reaction Al(CH3CH(CH3)O)(N(CH3)2)* → Al(CH3CH(CH3)O)* + N(CH3)2* on Al-terminated γ-TiAl(110) by harmonic transition-state theory on optB88-vdW//rev-vdW-DF2 (remark: the same calculation in rev-vdW-DF2 missed its lab check on barriers) → decadic logarithm of the forward rate coefficient in s⁻¹ at 200 °C 2.9, decadic logarithm of the forward rate coefficient in s⁻¹ at 300 °C 4.8, decadic logarithm of the forward rate coefficient in s⁻¹ at 400 °C 6.2, log10 of the reverse rate constant in s⁻¹ at 300 °C, per site at unit coverages 9.1
the reaction cyclo[C(CC)CHCHCHCHCH]* → cyclo[C(CC)CCHCHCHCH]* + H* on Mo(111) by harmonic transition-state theory on optB88-vdW//rev-vdW-DF2 (remark: the same calculation in rev-vdW-DF2 missed its lab check on barriers) → decadic logarithm of the forward rate coefficient in s⁻¹ at 200 °C 7.5, decadic logarithm of the forward rate coefficient in s⁻¹ at 300 °C 8.5, decadic logarithm of the forward rate coefficient in s⁻¹ at 400 °C 9.3
reaction cyclo[CH(CH(CH3)2)CH2CH2CH(CH3)CH2CH2]* → cyclo[C(CH(CH3)2)CH2CH2CH(CH3)CH2CH2]* + H* on Ru(10-11) by harmonic transition-state theory on optB88-vdW//rev-vdW-DF2 (remark: the same calculation in rev-vdW-DF2 missed its lab check on barriers; a lower path, on which other bonds change too, may exist) → decadic logarithm of the forward rate coefficient in s⁻¹ at 200 °C -0.9, decadic logarithm of the forward rate coefficient in s⁻¹ at 300 °C 1.5, decadic logarithm of the forward rate coefficient in s⁻¹ at 400 °C 3.1, log10 of the reverse rate constant in s⁻¹ at 300 °C, per site at unit coverages 3.1, reactive sticking coefficient at 300 °C (log10) -3.0
the reaction SiBrCl3* → SiCl3* + Br* on Si-terminated Mo3Si(110) by harmonic transition-state theory on r2SCAN+rVV10//rev-vdW-DF2 (remark: the same calculation in rev-vdW-DF2 missed its lab check on barriers; an adsorbed state has a lower form, perhaps behind a barrier; DFT didn't follow the whole path) → decadic logarithm of the forward rate coefficient in s⁻¹ at 200 °C 9.5, decadic logarithm of the forward rate coefficient in s⁻¹ at 300 °C 10.0, decadic logarithm of the forward rate coefficient in s⁻¹ at 400 °C 10.3
decomposition SiCl2I* → SiClI* + Cl* over MnP-structured RhSi (011), Si termination, axes b < a < c by harmonic transition-state theory on RPBE//rev-vdW-DF2 (remark: the saddle has no imaginary mode on a rigid slab) → decadic logarithm of the forward rate coefficient in s⁻¹ at 200 °C 11.8, decadic logarithm of the forward rate coefficient in s⁻¹ at 300 °C 11.9, decadic logarithm of the forward rate coefficient in s⁻¹ at 400 °C 12.0, log10 of the reverse rate constant in s⁻¹ at 300 °C, per site at unit coverages 5.2
the reaction NH3* + I* → NH2* + HI* on Ni/Si-terminated NiSi(111) by harmonic transition-state theory on rev-vdW-DF2 (remark: this method missed its lab check on barriers) → log10 of the forward rate constant in site⁻¹ s⁻¹ at 200 °C and unit coverages -0.1, log10 of the forward rate constant in site⁻¹ s⁻¹ at 300 °C and unit coverages 2.4, log10 of the forward rate constant in site⁻¹ s⁻¹ at 400 °C and unit coverages 4.2, log10 of the reverse rate constant in s⁻¹ at 300 °C, per site at unit coverages 12.1
Rh(CH2CHCH2)3(a) → Rh(CH2CHCH2)2(a) + CH2CHCH2(a) on hydrogen-precovered rhodium (111) at 5.1 H nm⁻², in-plane cell area 1.57 nm² by harmonic transition-state theory on rev-vdW-DF2 (remark: this method missed its lab check on clean surfaces' barriers; only an estimate, as no saddle converged; may be too fast, as any rise to the separated fragments isn't counted) → decadic logarithm of the forward rate coefficient in s⁻¹ at 200 °C 9.9, decadic logarithm of the forward rate coefficient in s⁻¹ at 300 °C 10.5, decadic logarithm of the forward rate coefficient in s⁻¹ at 400 °C 10.9
reaction ring-C6* → chain-C6* on Al/Co-terminated CoAl(110), chain-C6: a chain of bare carbon atoms, ring-C6: a ring of bare carbon atoms by harmonic transition-state theory on optB88-vdW//rev-vdW-DF2 (remark: the same calculation in rev-vdW-DF2 missed its lab check on barriers) → decadic logarithm of the forward rate coefficient in s⁻¹ at 200 °C 7.1, decadic logarithm of the forward rate coefficient in s⁻¹ at 300 °C 8.2, decadic logarithm of the forward rate coefficient in s⁻¹ at 400 °C 9.0, log10 of the reverse rate coefficient in s⁻¹ at 300 °C -10.0
elementary step Al(N(CH3)2)3* + ScI3* → Al(N(CH3)2)3I* + ScI2* on Al3Sc(111) with mixed Al/Sc termination by harmonic transition-state theory on r2SCAN+rVV10//rev-vdW-DF2 (remark: the same calculation in rev-vdW-DF2 missed its lab check on barriers) → log10 of the forward rate constant in site⁻¹ s⁻¹ at 200 °C and unit coverages -1.8, log10 of the forward rate constant in site⁻¹ s⁻¹ at 300 °C and unit coverages 0.6, log10 of the forward rate constant in site⁻¹ s⁻¹ at 400 °C and unit coverages 2.2, log10 of the reverse rate constant in s⁻¹ at 300 °C, per site at unit coverages 12.0
the reaction NH3* + Cl* → NH2* + HCl* on Al/Ni-terminated NiAl(110) by harmonic transition-state theory on RPBE//rev-vdW-DF2 → log10 of the forward rate constant in site⁻¹ s⁻¹ at 200 °C and unit coverages -1.6, log10 of the forward rate constant in site⁻¹ s⁻¹ at 300 °C and unit coverages 0.8, log10 of the forward rate constant in site⁻¹ s⁻¹ at 400 °C and unit coverages 2.4, log10 of the reverse rate constant in s⁻¹ at 300 °C, per site at unit coverages 8.8
elementary step CHNH* → HCN* + H* at the Co/Si-terminated (100) surface of CoSi by harmonic transition-state theory on r2SCAN+rVV10//rev-vdW-DF2 (remark: the same calculation in rev-vdW-DF2 missed its lab check on barriers; the slab's lower magnetic state isn't used) → decadic logarithm of the forward rate coefficient in s⁻¹ at 200 °C -2.9, decadic logarithm of the forward rate coefficient in s⁻¹ at 300 °C -0.2, decadic logarithm of the forward rate coefficient in s⁻¹ at 400 °C 1.8, log10 of the reverse rate constant in s⁻¹ at 300 °C, per site at unit coverages 2.6
the reaction CH3CH2CH2CH* → CH3CH2CH2C* + H* on Ir(111) by harmonic transition-state theory on r2SCAN+rVV10//rev-vdW-DF2 (remark: the same calculation in rev-vdW-DF2 missed its lab check on barriers; the saddle is mainly another motion than the bond's breaking) → decadic logarithm of the forward rate coefficient in s⁻¹ at 200 °C 11.1, decadic logarithm of the forward rate coefficient in s⁻¹ at 300 °C 11.3, decadic logarithm of the forward rate coefficient in s⁻¹ at 400 °C 11.5, log10 of the reverse rate constant in s⁻¹ at 300 °C, per site at unit coverages 2.1